First-principles data

compound & system & theory & remark & result \\
\hline
HCl dissociation (HCl* → Cl* + H*) on TaSi2(10-12), Si terminated, at an Si precoverage of 5.9 per nm² & 1.53 nm² of surface per periodic cell & harmonic transition-state theory on RPBE//rev-vdW-DF2 & the search may have missed a lower arrangement of the layer & base-10 logarithm of the forward reaction rate constant in s⁻¹ at 200 °C 10.4; base-10 logarithm of the forward reaction rate constant in s⁻¹ at 300 °C 10.6; base-10 logarithm of the forward reaction rate constant in s⁻¹ at 400 °C 10.7; log10 of the reverse rate constant in s⁻¹ at 300 °C, per site at unit coverages 2.0; log10 of the reaction probability per gas-surface collision at 300 °C -3.9 \\
dmap release from adsorbed Al(dmap)(CH3)2, Al(dmap)(CH3)2* → Al(CH3)2* + dmap*, on Al-terminated NiAl(100) & dmap: 1-dimethylamino-2-propoxide & harmonic transition-state theory on optB88-vdW//rev-vdW-DF2 & the same calculation in rev-vdW-DF2 missed its lab check on barriers & base-10 logarithm of the forward reaction rate constant in s⁻¹ at 200 °C 9.1; base-10 logarithm of the forward reaction rate constant in s⁻¹ at 300 °C 9.9; base-10 logarithm of the forward reaction rate constant in s⁻¹ at 400 °C 10.4; log10 of the reverse rate constant in s⁻¹ at 300 °C, per site at unit coverages 7.8; log10 of the reaction probability per gas-surface collision at 300 °C 0.0 \\
the reaction PH2* → PH* + H* on Al/Cu-terminated η2-CuAl(001) (axes b < c < a) & - & harmonic transition-state theory on RPBE//rev-vdW-DF2 & - & base-10 logarithm of the forward reaction rate constant in s⁻¹ at 200 °C 3.4; base-10 logarithm of the forward reaction rate constant in s⁻¹ at 300 °C 5.1; base-10 logarithm of the forward reaction rate constant in s⁻¹ at 400 °C 6.3; log10 of the reverse rate constant in s⁻¹ at 300 °C, per site at unit coverages 4.5 \\
the reaction Co(tmeda)Cl2* → Co(CH3N(CH3)CH2CHN(CH3)CH3)Cl2* + H* on Si-terminated CoSi2(111) precovered with 6.1 Co per nm² & 1.49 nm² cell, tmeda: tetramethylethylenediamine & harmonic transition-state theory on r2SCAN+rVV10//rev-vdW-DF2 & the same calculation in rev-vdW-DF2 missed its lab check on clean surfaces' barriers; an adsorbed state may be short-lived; the barrier may be too high, as the path starts above the reactants' lowest state; may be too fast, as any rise to the separated fragments isn't counted & base-10 logarithm of the forward reaction rate constant in s⁻¹ at 200 °C -3.1; base-10 logarithm of the forward reaction rate constant in s⁻¹ at 300 °C -0.5; base-10 logarithm of the forward reaction rate constant in s⁻¹ at 400 °C 1.3 \\
SiH3Cl* dissociation to SiH2Cl* + H* over Br-precovered (8.8 nm⁻²), Si-terminated C54-TiSi2(111) & 1.36 nm² of surface per periodic cell & harmonic transition-state theory on r2SCAN+rVV10//rev-vdW-DF2 & the same calculation in rev-vdW-DF2 missed its lab check on clean surfaces' barriers; the surface itself rearranges; the layer rearranges into a lower form than its reference; the layer has a lower arrangement that the search missed; the barrier may be too high, as the path starts above the reactants' lowest state; counts from the reactant's rearranged layer; the top may be too high, as its layer is in a higher form than the reactant's; the search may have missed a lower arrangement of the layer; may include a further rebuilding of the surface; the layer is metastable & base-10 logarithm of the forward reaction rate constant in s⁻¹ at 200 °C -10.8; base-10 logarithm of the forward reaction rate constant in s⁻¹ at 300 °C -6.9; base-10 logarithm of the forward reaction rate constant in s⁻¹ at 400 °C -4.2 \\
the reaction Cu(CH3NC(CH3)NCH2)* → Cu* + CH3NC(CH3)NCH2* on Cu(111) & - & harmonic transition-state theory on rev-vdW-DF2 & this method missed its lab check on barriers & base-10 logarithm of the forward reaction rate constant in s⁻¹ at 200 °C 9.0; base-10 logarithm of the forward reaction rate constant in s⁻¹ at 300 °C 9.5; base-10 logarithm of the forward reaction rate constant in s⁻¹ at 400 °C 9.9; log10 of the reverse rate constant in s⁻¹ at 300 °C, per site at unit coverages 10.4 \\
reaction Ru(cymene)(tmm)* → Ru(cyclo[C(C(CH3)2)CHCHC(CH3)CHCH])(tmm)* + H* on Ru(0001) precovered with 7.5 O per nm² & 1.59 nm² cell, cymene: p-cymene, tmm: trimethylenemethane & harmonic transition-state theory on rev-vdW-DF2 & this method missed its lab check on clean surfaces' barriers; the barrier may be too high, as the path starts above the reactants' lowest state; may be too fast, as any rise to the separated fragments isn't counted & base-10 logarithm of the forward reaction rate constant in s⁻¹ at 200 °C 1.1; base-10 logarithm of the forward reaction rate constant in s⁻¹ at 300 °C 3.1; base-10 logarithm of the forward reaction rate constant in s⁻¹ at 400 °C 4.5 \\
H transfer to the surface (SiH3Cl* → SiH2Cl* + H*) on the Si-terminated (112) slab of tetragonal WSi2 with a preadsorbed Cl layer of 8.0 atoms nm⁻² & 1.24 nm² of surface per periodic cell & harmonic transition-state theory on r2SCAN+rVV10//rev-vdW-DF2 & the same calculation in rev-vdW-DF2 missed its lab check on clean surfaces' barriers; the surface itself rearranges; the layer has a lower arrangement that the search missed; the layer rearranges into a higher form than its reference, and a lower one may exist; may include a further rebuilding of the surface & base-10 logarithm of the forward reaction rate constant in s⁻¹ at 200 °C -5.0; base-10 logarithm of the forward reaction rate constant in s⁻¹ at 300 °C -2.1; base-10 logarithm of the forward reaction rate constant in s⁻¹ at 400 °C 0.0 \\
reaction Ni(tmeda)(C2H5)Cl* → Ni(tmeda)Cl* + C2H5* on Al-terminated Ni2Al3(10-11) & tmeda: tetramethylethylenediamine & harmonic transition-state theory on r2SCAN+rVV10//rev-vdW-DF2 & the same calculation in rev-vdW-DF2 missed its lab check on barriers; a bond is so stretched that an adsorbate may be little more than its pieces; a pose with a barely broken bond is lower & base-10 logarithm of the forward reaction rate constant in s⁻¹ at 200 °C 8.9; base-10 logarithm of the forward reaction rate constant in s⁻¹ at 300 °C 9.6; base-10 logarithm of the forward reaction rate constant in s⁻¹ at 400 °C 10.1 \\
reaction Co(Me-amd)2* → Co(CH3NC(CH3)NCH2)(Me-amd)* + H* on Co/Si-terminated CoSi(100) precovered with 3.8 I per nm² & 1.56 nm² cell, Me-amd: N,N'-dimethylacetamidinate & harmonic transition-state theory on rev-vdW-DF2 & this method missed its lab check on clean surfaces' barriers; the barrier may be far too high, as the path may not begin at the reactant's lowest pose; the search may have missed a lower arrangement of the layer; may be too fast, as any rise to the separated fragments isn't counted & base-10 logarithm of the forward reaction rate constant in s⁻¹ at 200 °C -6.0; base-10 logarithm of the forward reaction rate constant in s⁻¹ at 300 °C -2.5; base-10 logarithm of the forward reaction rate constant in s⁻¹ at 400 °C -0.1 \\
the reaction SiHCl3* → SiCl3* + H* on Si-terminated tetragonal MoSi2(112) precovered with 8.1 Cl per nm² & 1.24 nm² cell & harmonic transition-state theory on RPBE//rev-vdW-DF2 & the surface itself rearranges; the layer has a lower arrangement that the search missed; the layer rearranges into a higher form than its reference, and a lower one may exist; may include a further rebuilding of the surface; may be too fast, as any rise to the separated fragments isn't counted; the reactant is unbound in this method, so this means little & base-10 logarithm of the forward reaction rate constant in s⁻¹ at 200 °C -22.9; base-10 logarithm of the forward reaction rate constant in s⁻¹ at 300 °C -16.8; base-10 logarithm of the forward reaction rate constant in s⁻¹ at 400 °C -12.5 \\
the reaction RhCl3* → RhCl2* + Cl* on Si-terminated MnP-type RhSi(011) (axes b < a < c) precovered with 12.6 Si per nm² & 1.58 nm² cell & harmonic transition-state theory on optB88-vdW//rev-vdW-DF2 & the same calculation in rev-vdW-DF2 missed its lab check on clean surfaces' barriers; the surface itself rearranges; the layer rearranges into a higher form than its reference, and a lower one may exist; it may split as it lands; the search may have missed a lower arrangement of the layer; only an estimate, as no saddle converged; may be too fast, as any rise to the separated fragments isn't counted & base-10 logarithm of the forward reaction rate constant in s⁻¹ at 200 °C 7.6; base-10 logarithm of the forward reaction rate constant in s⁻¹ at 300 °C 8.4; base-10 logarithm of the forward reaction rate constant in s⁻¹ at 400 °C 8.9 \\